{"compound": "La2NiGeO6", "space_group": "#14", "method": "HSE06", "magnitude of the largest Ni magnetic moment within atomic spheres [μ_B]": 1.71}
{"compound": "Sc4Ni2RhAu", "space_group": "R-3m", "method": "r²SCAN", "real dielectric function ε1(633 nm)": -2.7, "ε2 at 633 nm": 7.8}
{"compound": "NaNpCl5", "space_group": "#15", "method": "r2SCAN+rVV10", "shortest Np–Cl distance [Å]": 2.55, "shortest Na–Cl distance [Å]": 2.74}
{"compound": "TiTaO4", "space_group": "#65", "method": "r2SCAN+U", "mean Ti spin magnetic moment including the spin polarization it induces [μ_B]": 1}
{"compound": "AcPdPtO6", "space_group": "#163", "method": "r²SCAN", "enthalpy of formation [eV atom⁻¹]": -1.43}
{"compound": "Cs2GdTbTe4", "space_group": "#164", "method": "r2SCAN+rVV10", "enthalpy of formation [eV atom⁻¹]": -1.66}
{"compound": "bismuth oxyfluoride", "space_group": "#62", "method": "r²SCAN", "single-crystal elastic constant C44 [GPa]": 24.9, "single-crystal elastic constant C55 [GPa]": 21.7, "single-crystal elastic constant C66 [GPa]": 33.1}
{"compound": "CaCo2Sn2", "space_group": "C2/m", "method": "r²SCAN", "D(EF) with spin-orbit interaction [per eV per atom]": 0.49}
{"compound": "Na2SiO2(OH)2·5H2O", "space_group": "#4", "method": "r2SCAN+rVV10", "m*_DOS,h [m_e]": 10, "NV (300 K) [per cm³]": 7.9e+20, "splitting of the top two valence bands [eV]": 0.00}
{"compound": "MnHf(AsO4)2", "space_group": "#119", "method": "r2SCAN + SOC", "magnetocrystalline anisotropy constant [MJ/m³]": 0.026, "magnetic anisotropy energy (MAE) [meV per magnetic atom]": 0.023}
{"compound": "Y3PdZn8", "space_group": "R3m", "method": "r²SCAN", "mean Bader effective charge QB of Y [e]": 1.52, "mean Bader effective charge QB of Pd [e]": -0.75, "mean Bader effective charge QB of Zn [e]": -0.48}
{"compound": "RhPd5In2", "space_group": "#55", "method": "r²SCAN", "enthalpy of formation [eV atom⁻¹]": -0.39}
{"compound": "Sr2LaInTe4", "space_group": "P2/m", "method": "r2SCAN+rVV10", "shortest La–Te distance [Å]": 3.21, "shortest In–Te distance [Å]": 3.30, "shortest Sr–Te distance [Å]": 3.30}
{"compound": "K3Sr2PaS6", "space_group": "#12", "method": "HSE06", "calculated band-gap energy [eV]": 3.45}
{"compound": "ordered ZrTe0.5S1.5", "space_group": "#12", "method": "r2SCAN+rVV10", "m*_DOS,h [m_e]": 0.65, "NV (300 K) [per cm³]": 1.3e+19, "splitting of the top two valence bands [eV]": 0.53}
{"compound": "VP4O12", "space_group": "#15", "method": "HSE06", "calculated Eg (direct) [eV]": 3.19}
{"compound": "Pb2NpCl8", "space_group": "#12", "method": "HSE06", "calculated band-gap energy [eV]": 3.15}
{"compound": "RbLiZrF6", "space_group": "#163", "method": "r2SCAN shifted to the HSE06 gap", "long-wavelength refractive index": 1.41, "optical permittivity ε_opt": 1.99, "real refractive index (589 nm)": 1.42, "Δn(λ → ∞)": 0.006, "birefringence Δn at 589 nm": 0.006, "Abbe's number": 86}
{"compound": "La2YCu6", "space_group": "P6/mmm", "method": "r²SCAN", "bare conduction-electron plasma energy Ep [eV]": 4.88, "unscreened plasma energy (minimum over polarisation directions) [eV]": 4.30, "lowest plasmon energy [eV]": 11.94, "localized surface plasmon resonance quality factor −ε1/ε2 at 633 nm": 1.8, "αs (opaque sample) [%]": 31, "VLT (10 nm film) [%]": 51}
{"compound": "La2MgRh4Sb3", "space_group": "#115", "method": "r²SCAN", "shortest Rh–Sb distance [Å]": 2.57, "shortest Mg–Rh distance [Å]": 2.64, "shortest La–Rh distance [Å]": 3.36}
{"compound": "Hf3PdAl3Ge2", "space_group": "P-62m", "method": "r²SCAN", "reflectance at a wavelength of 450 nm [%]": 46, "reflectance at a wavelength of 550 nm [%]": 55, "reflectance at a wavelength of 633 nm [%]": 53, "reflectance at a wavelength of 650 nm [%]": 53}
{"compound": "RbKFe2Se4", "space_group": "#5", "method": "r2SCAN+rVV10", "enthalpy of formation [eV atom⁻¹]": -0.92}
{"compound": "NbNi12Ge3", "space_group": "P4/mmm", "method": "r²SCAN", "worst-axis resistivity scaling figure of merit ρ0 × λ [×10⁻¹⁶ Ω m²]": 146}
{"compound": "Ag2CoI4", "space_group": "#121", "method": "r2SCAN+U+rVV10", "atomic volume [Å^3/atom]": 35.1}